{"formula": "SnMgP2O8", "sg": "C2/m, monoclinic", "case": "-1% (010) biaxial strain", "xc": "DFT (r2SCAN)", "E(ε) − E(0) [meV per atom]": 1.464, "average in-plane normal stress (+ tensile, − compressive) [GPa]": -1.554}
{"formula": "LaFCl2", "sg": "P63/mmc, hexagonal", "case": "+0.8% (0001) biaxial strain", "xc": "vdW-DF-C09", "remark": "doubtful: it relaxed to a cell whose proportions differ from the given one's by over 8%", "E(ε) − E(0) [meV per atom]": 1.529, "average in-plane normal stress (+ tensile, − compressive) [GPa]": 1.354}
{"formula": "chalcopyrite InAgSe2", "sg": "I-42d, tetragonal", "case": "+2.4% strain along the [001] axis, no transverse cell relaxation", "xc": "DFT (PBEsol)", "E(ε) − E(0) [meV per atom]": 2.785, "σ_uniaxial (tensile > 0) [GPa]": 1.517}
{"formula": "Bi10NbTiLa6", "sg": "P-31m, trigonal", "case": "+0.5% (0001) biaxial strain", "xc": "PET-OMAD-S (machine-learned potential)", "E(ε) − E(0) [meV per atom]": 0.464, "average in-plane normal stress (+ tensile, − compressive) [GPa]": 0.507}
{"formula": "Ga3Al3S6TeSe2", "sg": "Cm, monoclinic", "case": "+3% (001) biaxial strain", "xc": "PET-OMAD-S (machine-learned potential)", "E(ε) − E(0) [meV per atom]": 8.734, "average in-plane normal stress (+ tensile, − compressive) [GPa]": 1.900}
{"formula": "Cu3Ti-type SnCu3", "case": "applied [100]–[010] shear of +2.4%", "xc": "SevenNet-0 (machine-learned potential)", "E(ε) − E(0) [meV per atom]": 0.653, "shear stress σs [GPa]": 0.601}
{"formula": "D022 VPt3", "sg": "I4/mmm", "case": "-1.5% biaxial strain in the (100) plane", "xc": "MEAM (force field)", "E(ε) − E(0) [meV per atom]": 7.593, "average in-plane normal stress (+ tensile, − compressive) [GPa]": -5.774}
{"formula": "Ga7AlN4P4", "sg": "P3m1", "case": "+1.12% shear strain between [0001] and [11-20]", "xc": "PET-OMat-S (machine-learned potential)", "E(ε) − E(0) [meV per atom]": 0.302, "shear stress σs [GPa]": 0.542}
{"formula": "Ba4Mg4AlGa3", "sg": "I4mm", "case": "-1.5% uniaxial strain along [110]", "xc": "DFT (PBEsol)", "E(ε) − E(0) [meV per atom]": 0.363, "σ_uniaxial (tensile > 0) [GPa]": -0.278}
{"formula": "Y2S3", "sg": "Fddd", "case": "+1% biaxial strain in the (001) plane", "xc": "CHGNet 0.3.0 (machine-learned potential)", "E(ε) − E(0) [meV per atom]": 1.017, "average in-plane normal stress (+ tensile, − compressive) [GPa]": 0.590}
{"formula": "Pt5Mn3", "sg": "P2/m, monoclinic", "case": "-0.5% (001) biaxial strain", "xc": "PET-OMat-S (machine-learned potential)", "E(ε) − E(0) [meV per atom]": 0.732, "average in-plane normal stress (+ tensile, − compressive) [GPa]": -1.516}
{"formula": "Zr3HfY4O14", "sg": "R-3m, rhombohedral", "case": "+1.5% (0001) biaxial strain", "xc": "DFT (PBEsol)", "E(ε) − E(0) [meV per atom]": 5.350, "average in-plane normal stress (+ tensile, − compressive) [GPa]": 4.517}
{"formula": "w-InN", "case": "applied [11-20]–[1-100] shear of +4.5%", "xc": "vdW-DF3-opt1", "E(ε) − E(0) [meV per atom]": 5.131, "shear stress σs [GPa]": 2.364}
{"formula": "Al2In3As2Sb3", "sg": "Cm, monoclinic", "case": "-1% (001) biaxial strain", "xc": "DFT (r2SCAN)", "E(ε) − E(0) [meV per atom]": 1.776, "average in-plane normal stress (+ tensile, − compressive) [GPa]": -0.949}
{"formula": "Gd2S3-type Y2O3", "case": "uniaxially strained by -1% along [010]", "xc": "PET-OMat-S (machine-learned potential)", "E(ε) − E(0) [meV per atom]": 1.185, "σ_uniaxial (tensile > 0) [GPa]": -2.895}
{"formula": "AlAsSSe3", "sg": "P1, triclinic", "case": "uniaxially strained by +1.6% along [010]", "xc": "DFT (r2SCAN)", "E(ε) − E(0) [meV per atom]": 0.385, "σ_uniaxial (tensile > 0) [GPa]": 0.294}
{"formula": "GaAuNa2F6", "sg": "C2/m, monoclinic", "case": "+0.5% (100) biaxial strain", "xc": "DFT (PBEsol)", "E(ε) − E(0) [meV per atom]": -0.038, "average in-plane normal stress (+ tensile, − compressive) [GPa]": 0.234}
{"formula": "Al2Fe5Cr", "sg": "I4/mmm, tetragonal", "case": "uniaxially strained by +1.2% along [001]", "xc": "PET-OMat-S (machine-learned potential)", "E(ε) − E(0) [meV per atom]": 0.803, "σ_uniaxial (tensile > 0) [GPa]": 1.788}
{"formula": "CdHg4SeTe4", "sg": "Imm2", "case": "-3% biaxial strain in the (001) plane", "xc": "Stillinger-Weber (force field)", "E(ε) − E(0) [meV per atom]": 10.08, "average in-plane normal stress (+ tensile, − compressive) [GPa]": -1.645}
{"formula": "Sb4Te3", "sg": "R-3m, rhombohedral", "case": "applied [11-20]–[0001] shear of +3.6%", "xc": "DFT (r2SCAN)", "E(ε) − E(0) [meV per atom]": 2.778, "shear stress σs [GPa]": 0.734}
{"formula": "MnTbSb2", "sg": "P4/nmm, tetragonal", "case": "+1.2% (001) biaxial strain", "xc": "DFT (r2SCAN)", "remark": "doubtful: the cells may be in different spin or electronic states, so their differences needn't come from the stated change", "E(ε) − E(0) [meV per atom]": -35.46}
{"formula": "Pb5STe2Se2", "sg": "Imm2, orthorhombic", "case": "uniaxially strained by +0.5% along [010]", "xc": "DFT (PBEsol)", "E(ε) − E(0) [meV per atom]": 0.272, "σ_uniaxial (tensile > 0) [GPa]": 0.609}
{"formula": "SnIn5Sb2AsTe", "sg": "P1, triclinic", "case": "+1% (001) biaxial strain", "xc": "DFT (r2SCAN)", "E(ε) − E(0) [meV per atom]": 1.386, "average in-plane normal stress (+ tensile, − compressive) [GPa]": 0.656}
{"formula": "Fe5Sn", "sg": "P-3m1", "case": "-3% biaxial strain in the (0001) plane", "xc": "PET-OMat-S (machine-learned potential)", "E(ε) − E(0) [meV per atom]": 21.19, "average in-plane normal stress (+ tensile, − compressive) [GPa]": -8.885}